Calculated properties

## the reaction CH3CH2OH* → CH2CH2OH* + H* on Ir(111) precovered with 2.9 PF3 per nm², 1.03 nm² cell
r2SCAN+rVV10//rev-vdW-DF2 results
remark: not checked against measurements
reaction energy relative to isolated adsorbed species, without coadsorbate interactions: -0.28 eV

## Al3 Ru2 [I4/mmm, #139], vacancy-assisted molybdenum migration, substitutional on the Al site, paired with V_Al
optB86b-vdW on r2SCAN geometries results
remark: not checked against measurements
solute–vacancy binding enthalpy at 0 K (positive when the pair is bound): 0.22 eV

## one S atom on free-standing pristine monolayer 1H-MoS2
RPBE-D3(0) on r2SCAN+rVV10 geometries results
remark: barely checked against measurements
E_b (most stable site, vs. free atom, positive when bound): 2.04 eV

## aluminum nitride (AlN), Co(Al) center, total magnetic moment 5 μB for q = +1 and 4 μB for q = 0
HISS results
remark: such values missed their lab check
vertical optical emission energy, conduction band to defect, charge +1 before capture: 5.42 eV
vertical defect-to-conduction-band transition energy, initial charge 0: 6.54 eV
vertical emission energy for radiative hole capture at charge state 0: 0.08 eV
E_abs for hole photoemission to the valence band from q = +1 (vertical): 1.20 eV

## amorphous In-Ga oxide (In:Ga = 1:2), O atom (bonded to 1 In and 3 Ga; 2.88 Å from the defect) at an O vacancy (charge 0; the missing O was bonded to 2 In and 1 Ga; nearest metals In at 1.6 Å, Ga at 1.8 Å, In at 2.7 Å, Ga at 3.0 Å and Ga at 3.3 Å)
r2SCAN results
remark: not checked against measurements; a learned potential made the glass; with the core hole its sign may differ
initial-state O 1s core-level shift (CLS) from the mean O binding energy in the defect-free film: 0.58 eV
change in the atom's initial-state O 1s binding energy on introducing the defect: -0.13 eV

## gallium nitride (GaN), Li(Ga)-As(N) complex, charge +1, spin 1/2, about C1 symmetry, nucleus: Ga with 4 N at 1.91 to 2.26 Å and 1 Li at 2.51 Å, 4.02 Å from the atom with the most spin
PBEsol on HSE06 geometries results
remark: a lower, rearranged state exists
⁶⁹Ga nuclear quadrupole coupling eQV_zz/h: 52.4 MHz
spin density integrated over the atom's Voronoi cell: 0.006 electrons

## lone P ad-atom on Al(111)
transition-state theory on r2SCAN+rVV10 results
remark: this method missed its lab check on barriers
hopping rate per path in the easiest direction at 25 °C: 2.4e+06 s⁻¹
hopping rate per path in the easiest direction at 100 °C: 4.7e+07 s⁻¹
hopping rate per path in the easiest direction at 250 °C: 1.4e+09 s⁻¹
hopping rate per path in the easiest direction at 400 °C: 8.8e+09 s⁻¹

## amorphous InGaO_x (In/Ga = 2/1), In atom (bonded to 5 O; 3.17 Å from the defect) at an O vacancy (charge 0; the missing O was bonded to 2 In and 1 Ga; nearest metals Ga at 1.5 Å, In at 1.9 Å, In at 2.4 Å, In at 3.2 Å and Ga at 3.3 Å)
r2SCAN results
remark: such values missed their lab check, which had only other elements; a learned potential made the glass
nuclear quadrupole interaction constant C_Q(¹¹⁵In): 184 MHz
electric field gradient asymmetry parameter: 0.09

## a shorted capacitor of polar (Pca21) Hf0.5Zr0.5O2 (001) between Ti-ended TiN(111) electrodes, 8 cation planes thick, ordered alloy, rock-salt TiN strained to fit the film, abrupt single-domain model, polarization counted from cubic fluorite, with 1/6 O removed for each outermost cation at its top interface, at the top electrode
RPBE on r2SCAN+rVV10 geometries results
remark: the same calculation in r2SCAN+rVV10 missed its lab check; a band edge is near the Fermi level in r2SCAN+rVV10, so carriers may spill into the film; electrons in the film probably pin an interface's barrier; includes any change in the interface's bonding
change in electron Schottky barrier height on polarization reversal (P away from minus toward the electrode): 0.52 eV

## Cl/NbSi2(10-12) (adatom, Si-terminated surface, preadsorbed Nb at 16.9 nm⁻²), cell cross-section 1.53 nm^2
rev-vdW-DF2 results
remark: the surface itself rearranges; the layer rearranges into a lower form than its reference; an adsorbed state may be short-lived; the layer is metastable
nearest surface Nb distance from adsorbate Cl: 2.52 angstrom

## amorphous In-Ga-Zn-O (In:Ga:Zn = 3:2:1), O atom (neighbours Ga at 1.93 Å (which has 4 O), In at 2.04 Å (4 O), In at 2.20 Å (5 O), In at 2.50 Å (5 O); 2.03 Å from the defect) at an O vacancy (charge +2; the missing O was bonded to 1 In, 1 Ga and 1 Zn; nearest metals Ga at 2.1 Å, Zn at 2.1 Å, In at 2.2 Å, Ga at 3.1 Å and Ga at 3.3 Å), smeared by 1 eV, energy axis anchored to the peak position measured for ZnO
r2SCAN with half a core hole results
remark: not checked against measurements; a learned potential made the glass
σ_peak (O K-edge absorption, 1st of 3 peaks): 1.36 Mb
oxygen K-edge photoabsorption cross section at peak 2 of 3: 0.79 Mb
maximum cross-section of the 3rd of 3 peaks in the O K-edge absorption spectrum: 0.53 Mb

## InGaZnO4 quenched into the amorphous state at 270 K ps⁻¹, O atom (bonded to 1 In, 1 Ga and 1 Zn; to 2 In and 1 Ga without the defect; 2.22 Å from the defect) at an O vacancy with one H 4.6 Å away (charge +1; as H on metal; the missing O was bonded to 1 In and 3 Zn; the metals nearest to the vacant site are Zn at 1.9 Å, Zn at 2.3 Å, In at 2.6 Å, Zn at 2.9 Å and Ga at 3.2 Å)
HSE06 on r2SCAN geometries results
remark: such values missed their lab check; a learned potential made the glass; includes a lasting rearrangement of the glass
¹⁷O C_Q: 4.06 MHz

## HZO (HfZrO4) [Pc, #7], H(i)-Y(Zr) complex, polar orthorhombic phase, Hf and Zr in alternate (001) planes, charge -1, spin 1/2, about C1 symmetry, nucleus: Zr with 7 O at 2.04 to 2.31 Å, 3.55 Å from the atom with the most spin
r2SCAN on HSE06 geometries results
remark: not checked against measurements; this charge is never the stable one
⁹¹Zr quadrupole coupling constant C_Q: 21.3 MHz

## amorphous In-Ga-Zn oxide (In:Ga:Zn = 2:1:2), Zn atom (bonded to 4 O; 3.33 Å from the defect) at an O vacancy holding one H (charge +1; as H on metal; the missing O was bonded to 1 In, 1 Ga and 1 Zn; nearest metals Ga at 1.7 Å, In at 2.3 Å, Zn at 2.4 Å, In at 3.3 Å and Zn at 3.3 Å)
LAK on r2SCAN geometries results
remark: such values missed their lab check; a learned potential made the glass; the sign means little, as η is near 1
C_Q(⁶⁷Zn): 10.7 MHz

## P42/nmc-phase ZrO2 with 3.12% Sr cation substitution, charge-compensated by vacancies on 1.56% of O sites, plus uncompensated vacancies on another 1.56% of O sites, zero external stress, random alloy modelled by one Zr31SrO62 SQS
HSE06 results
remark: not checked against measurements
calculated band gap (counting any defect levels): 2.33 eV

## zirconium silicate (ZrSiO4) [I4_1/amd, #141], Al(Si)-Al(Si) complex, charge -1, spin 1/2, about Cs symmetry, nucleus: Al with 4 O at 1.73 Å, part of the defect, 3.3 Å from the atom with the most spin
PBEsol on HSE06 geometries results
remark: this charge is never the stable one
²⁷Al C_Q: -9.48 MHz
spin density integrated over the atom's Voronoi cell: -0.002 electrons

## SiCl4* → SiCl3* + Cl* on Br-precovered, Si-terminated tetragonal MoSi2(112) (6.5 Br/nm²), cell cross-section 1.24 nm^2
RPBE//rev-vdW-DF2 results
remark: the surface itself rearranges; the layer has a lower arrangement that the search missed; the layer rearranges into a higher form than its reference, and a lower one may exist; the reactant is unbound in this method, so this means little
energy barrier for the surface reaction from the adsorbed initial state: 3.36 eV

## 4H-silicon carbide [P6_3mc, #186], Fe(Si) center, h configuration on the Si sublattice, M(q = 0) = 4 μ_B, M(q = -1) = 5 μ_B
HISS results
mass-weighted atomic displacement between the relaxed 0 and -1 charge states: 0.65 amu^½ Å
largest atomic displacement between the 0 and -1 charge states: 0.06 angstrom

## Fe at the Cu(111)/TiN(111) coincidence interface with Ti-terminated TiN, one solute atom per 0.66 nm², with TiN strained -2.4% and -2.4% to fit a 4:3 surface-cell match at 30° rotation
RPBE results
remark: the same calculation in r2SCAN missed its lab check; an idealized interface, with no sites tried inside the TiN; the conductor would break within itself first
free-surface minus interface segregation energy per solute atom (Rice-Wang, negative = embrittling), with the solute on the Cu fracture surface: 0.36 eV

## diamond (carbon), Mo(C) center, charge -1, spin 1/2, about D2d symmetry, nucleus: C with 4 C at 1.54 to 1.56 Å, 2.96 Å from the atom with the most spin, mean of 4 alike
r2SCAN on HSE06 geometries results
spin density integrated over the atom's Voronoi cell: 0.003 electrons

## vacuum-separated ZrO2 (001) slab containing 6 cation layers and constructed from the monoclinic structure (space group P21/c), 2×1 in-plane supercell, bare slab, 1 Ba replacing Zr plus 1 O vacancy in a 54 Å² cell, dopants in the topmost cation layer
r2SCAN+rVV10 results
remark: not checked against measurements; the k-mesh can miss a band edge
ionisation energy at the face closer to the dopants: 5.74 eV
energy from the valence band maximum to the vacuum level at the far face: 7.98 eV
depth of the conduction band minimum below the vacuum level of the face near the dopants: 1.98 eV
E_EA at the face opposite the dopant side: 4.21 eV
calculated band gap (counting any surface states): 3.77 eV

## wurtzite ZnO [P63mc], Cu on Zn's site next to Na on Zn's site, charge -1, spin 1/2, about Cs symmetry, nucleus: Cu with 4 O at 1.86 to 2.00 Å, part of the defect and with the most spin
r2SCAN on HSE06 geometries results
spin density integrated over the atom's Voronoi cell: 0.678 electrons

## zinc-blende boron nitride, H(i)-Mg(B) complex, charge -2, atom: Mg with 1 H at 1.58 Å, 4 N at 1.81 to 1.85 Å and 1 B at 2.26 Å, part of the defect
PBEsol ΔSCF on r2SCAN geometries results
remark: such values missed their lab check, which had only other elements; the frozen core may make Mg's shifts 10 to 20% too large
Mg 2p core-level binding energy shift relative to substitutional Mg on the B site in charge state -1: -0.78 eV

## amorphous In-Ga-Zn-O (In:Ga:Zn = 10:1:1), In atom (with a share of the trapped electrons; neighbours O at 2.04, 2.17, 2.27, 2.39 and 2.56 Å; nearest metal Ga at 2.90 Å; 1.94 Å from the defect) at an O vacancy (charge 0; the missing O was bonded to 3 In and 1 Ga; nearest metals Ga at 1.7 Å, In at 1.9 Å, In at 2.4 Å, In at 2.9 Å and In at 3.5 Å)
r2SCAN results
remark: such values missed their lab check, which had only other elements; a learned potential made the glass
nuclear quadrupole interaction constant C_Q(¹¹⁵In): -296 MHz
electric field gradient asymmetry parameter: 0.31

## bare (001) surface of monoclinic HfO2, surface Hf atom (bonded to 6 O, and to Cl of the adsorbate; 1.0 Å below the adsorbate-free surface's top heavy atom) beside reacted Si2Cl6 (split into Cl4Si2 (on O) and 2 × Cl (on Hf)), surface coverage 0.95 nm⁻²
r2SCAN ΔSCF on r2SCAN+rVV10 geometries results
remark: its lab check passed, but had no case like this; the surface is metastable, as it has a lower form; its calibration, in a metal, may not carry over; other products may be lower; less sure for a transition metal in a compound
Hf 4f7/2 BE (vs. E_vac of the adsorbate-free surface, one-point calibration to experiment): 22.26 eV

## a layer of atomic O on the Si-terminated Mo3Si(110) surface, 10.3 O atoms/nm²
RPBE on rescaled rev-vdW-DF2 geometries results
remark: the same calculation in rev-vdW-DF2 missed its lab check on pure metals
mean E_ads per O from H2O(g) with release of H2(g), negative for exothermic adsorption: -0.40 eV

## amorphous In-Ga-Zn-O (In:Ga:Zn = 2:1:1), O atom (bonded to 2 In and 1 Ga; 3.47 Å from the defect) at an O vacancy with one H 2.1 Å away (charge -1; as H on metal; the missing O was bonded to 2 In and 1 Ga; the metals nearest to the vacant site are Ga at 1.5 Å, In at 1.7 Å, In at 2.3 Å, Ga at 3.8 Å and In at 3.9 Å)
HSE06 on r2SCAN geometries results
remark: such values missed their lab check; a learned potential made the glass; metals trap two of the electrons, and in HSE06 such forms are almost never as stable as charge +1
¹⁷O C_Q: 5.59 MHz

## β-Si3N4(0001) with 6.0 NH2 and 6.0 NH per nm², band of the Hf-N stretch of NH bonded to Hf and N (mixed with the rock of NH2 bonded to Hf and Si; one mode per cell) at the reacting site after the step N-HfCl3* + N2H4 → N-HfCl2(NHNH2)* + HCl (earlier: HfCl4 binds at N-H and loses Cl as HCl), 1.5 nm² cell
rev-vdW-DF2 results
remark: such values missed their lab check in r2SCAN+rVV10; the product may have lower forms; less sure, as it couples to atoms that were held
harm. freq.: 457 cm-1

## in-plane H diffusion in the Σ5 (310)/[001] symmetric tilt GB of BCC W
r2SCAN results
remark: this method missed its lab check
relative energy of substitutional H, referenced to the most stable H state there: 2.20 eV
relative energy of interstitial H, referenced to the most stable H state there: 0.00 eV

## CH3OH* dissociation to CH2OH* + H* on I/Mo(110) with 6.2 I atoms/nm², cell cross-section 1.12 nm^2
r2SCAN+rVV10//rev-vdW-DF2 results
remark: not checked against measurements
reaction energy relative to isolated adsorbed species, without coadsorbate interactions: 0.04 eV

## gallium arsenide (GaAs), Si(Ga)-Mg(Ga) complex, charge 0, atom: As with 1 Si at 2.35 Å, 2 Ga at 2.46 Å and 1 Mg at 2.57 Å, 2.4 Å from the defect
r2SCAN ΔSCF results
remark: such values missed their lab check; one k-point can split like atoms by about 0.3 eV
As 3d core-level binding energy shift from the defect-free crystal: -0.02 eV
initial-state As 3d binding-energy shift with respect to the pristine crystal: -0.11 eV
final-state relaxation contribution to the As 3d BE shift from the perfect-lattice value: 0.09 eV

## wurtzite Al0.67Sc0.33N co-doped with Mg (4.17% of cation sites) and Si (4.17% of cation sites), fully relaxed, one Al28Sc16Si2Mg2N48 SQS, uniform switching through the layered hexagonal (P6_3/mmc) structure
r2SCAN+rVV10 results
remark: this method missed its lab check; real films switch at far lower fields
E_c,int from the path's maximum slope, forward direction: 11.8 MV/cm
E_c,int from the path's maximum slope, backward direction: 12.1 MV/cm